Calculated properties

Task: estimate the DFT (r2SCAN) result for ZnIrRh6 (P4/mmm).
Answer: single-crystal elastic constant C11 413 GPa, single-crystal elastic constant C12 193 GPa, single-crystal elastic constant C13 194 GPa, single-crystal elastic constant C33 387 GPa, single-crystal elastic constant C44 161 GPa and single-crystal elastic constant C66 174 GPa

Task: estimate the r2SCAN+rVV10 result for the 121Sb Mössbauer spectrum of YSc5Sb6 (C2/m).
Answer: average isomer shift relative to InSb 1.32 mm/s

Q: What does r2SCAN+rVV10 give for HfPu3Tl3S8 (R-3m)?
A: The effective mass of holes in the a–b plane is 2.9 m_e.

Q: What does r2SCAN+rVV10 give for HF (Cmcm)?
A: The slope of E_g versus pressure is 106 meV/GPa, the calculated dE_g/d ln V is -1.76 eV, the calculated derivative of the smallest direct gap with respect to ln V is -1.76 eV and the bulk modulus B is 16.6 GPa.